- KTaCl₆ (C2/c, #15): r²SCAN+rVV10 density 3.46 g/cm^3, energy above the convex hull of competing phases -29 meV per atom, cohesive energy per atom 4.01 eV per atom
- Dy₃Rh₇Si₄ (C2/m, #12): r2SCAN density 9.76 g/cm^3, energy above the convex hull of competing phases 31 meV per atom, density of states at the Fermi level 0.36 per eV per atom
- ScInTe₃ (Cmc2₁, #36): r2SCAN density 5.24 g/cm^3, energy above the convex hull of competing phases 16 meV per atom, cohesive energy per atom 3.58 eV per atom
- TaReSi (P-62m): r²SCAN+rVV10 density 14.94 g/cm^3, energy above the convex hull of competing phases 20 meV per atom, cohesive energy per atom 7.59 eV per atom, density of states at the Fermi level 0.72 per eV per atom
- Ca2Er3Te6 (C2/m): r²SCAN+rVV10 density 6.37 g/cm^3, energy above the convex hull of competing phases 5 meV per atom, density of states at the Fermi level 0.26 per eV per atom
- YSbTe (Pnma, #62): r²SCAN+rVV10 density 6.64 g/cm^3, energy above the convex hull of competing phases 31 meV per atom, cohesive energy per atom 4.47 eV per atom
- Nb3Mo3SnSi (R3): r2SCAN density 8.97 g/cm^3, energy above the convex hull of competing phases 41 meV per atom, cohesive energy per atom 5.79 eV per atom, density of states at the Fermi level 0.38 per eV per atom
- Tc₂N (P6₃/mmc, #194): PBEsol density 10.60 g/cm^3, energy above the convex hull of competing phases -42 meV per atom, density of states at the Fermi level 0.48 per eV per atom
- NiAs-type TiSb (P63/mmc): r²SCAN+rVV10 density 6.44 g/cm^3, energy above the convex hull of competing phases -37 meV per atom, cohesive energy per atom 4.41 eV per atom, density of states at the Fermi level 0.76 per eV per atom
- Cu₂MgSiTeS₃ (Cm, #8): r2SCAN density 4.07 g/cm^3, energy above the convex hull of competing phases 71 meV per atom, cohesive energy per atom 3.84 eV per atom
- SrAlSiN3 (Cc): r2SCAN density 4.18 g/cm^3, energy above the convex hull of competing phases 5 meV per atom, cohesive energy per atom 5.54 eV per atom [observed: SrAlSiN3 (orthorhombic, Cmc21): density = 4.145 g/cm³ (calculated from X-ray cell)]
- Ba₃Pt₄Bi₄ (Immm, #71): r²SCAN+rVV10 density 10.63 g/cm^3, energy above the convex hull of competing phases 37 meV per atom, cohesive energy per atom 4.51 eV per atom, density of states at the Fermi level 0.39 per eV per atom